DFT results

Within ωB97M-V//ωB97X-D3(BJ), gaseous SrO (name: strontium monoxide) is found to have a Sr 5s share of the extra electron's orbital in the relaxed anion of 64 %, a share of the extra electron's orbital in the relaxed anion that lies outside the free atoms' occupied shells of 33 % and a root-mean-square radius of the extra electron's orbital in the relaxed anion of 3.5 Å.
Within ωB97M-V//ωB97X-D3(BJ), gaseous SrCp2 (name: bis(cyclopentadienyl)strontium) is found to have a Sr 5s share of the extra electron's orbital in the relaxed anion of 57 %, a share of the extra electron's orbital in the relaxed anion that lies outside the free atoms' occupied shells of 40 % and a root-mean-square radius of the extra electron's orbital in the relaxed anion of 3.9 Å.
gaseous SrH2 (name: strontium dihydride) was studied in ωB97M-V//ωB97X-D3(BJ), where its Sr 5s share of the extra electron's orbital in the relaxed anion equals 44 %, its H 1s share of the extra electron's orbital in the relaxed anion equals 13 %, its share of the extra electron's orbital in the relaxed anion that lies outside the free atoms' occupied shells equals 43 % and its root-mean-square radius of the extra electron's orbital in the relaxed anion equals 3.3 Å.